DFT results

crystal  functional  remark  adsorption energy from the free atom (negative if bound) [eV]
Cu self-adatom on Cu(111) in the presence of 0.25 ML S  r²SCAN+rVV10  this method missed its lab check on metal adatoms; the added element's arrangement is assumed  -3.966
single Mo adatom on the Ru(0001) surface whose outermost layer is one-quarter Cr  r²SCAN+rVV10  this method missed its lab check on metal adatoms; the added element's arrangement is assumed  -5.155
W adatom on W(110), ε$_{biax}$ = −3%  r²SCAN+rVV10  this method missed its lab check on metal adatoms  -6.745
a single Cu adatom on Mo(110) with Pb in a quarter of its top layer  r²SCAN+rVV10  this method missed its lab check on metal adatoms; the added element's arrangement is assumed  -3.448